When MoPd2Co3Si3 (space group #38) is calculated with revTPSS, the mean density of states in a window of roughly ±0.2 eV centred on EF is 0.737 states/eV per atom.

We ran RPBE on TlGaTe2 (space group #166) and found that its mean density of states in a window of roughly ±0.2 eV centred on EF is 0.303 states/eV per atom.

When In (space group #225) is calculated with vdW-DF-cx, the mean density of states in a window of roughly ±0.2 eV centred on EF is 0.470 states/eV per atom, the elastic stiffness constant C11 is 42.39 GPa, the elastic stiffness constant C12 is 42.36 GPa and the elastic stiffness constant C44 is 11.12 GPa.

We ran r2SCAN on Hf4ZrN5 (space group #166) (+3% (010) biaxial strain, out-of-plane dimension fixed) and found that its mean density of states in a window of roughly ±0.2 eV centred on EF is 0.314 states/eV per atom.

When Co3Fe (space group #221) is calculated with r2SCAN, the mean density of states in a window of roughly ±0.2 eV centred on EF is 0.583 states/eV per atom, the average vF is 4.979 10⁵ m/s, the spin polarization around the Fermi energy is -58.50 % and the largest local spin magnetic moment μ_spin is 2.869 μ_B.

We ran PBEsol on SnGeTe4 (space group Cmmm) and found that its mean density of states in a window of roughly ±0.2 eV centred on EF is 0.912 states/eV per atom.

When PtPdNi2Si2 (space group #156) is calculated with PBE, the mean density of states in a window of roughly ±0.2 eV centred on EF is 0.449 states/eV per atom.

We ran PBE on VMoN2 (space group #123) and found that its mean density of states in a window of roughly ±0.2 eV centred on EF is 0.797 states/eV per atom, its spin polarization around the Fermi energy is 15.47 % and its largest local spin magnetic moment μ_spin is 0.547 μ_B.